Within vdW-DF-cx, Zn₆S₂TeSe₃ in P1, triclinic (remark: doubtful: it includes the strain energy of another functional's geometry) is found to have an energy of mixing from Zn3SSe2 and Zn3STe2 in the Cc structure of 7.720 meV/atom.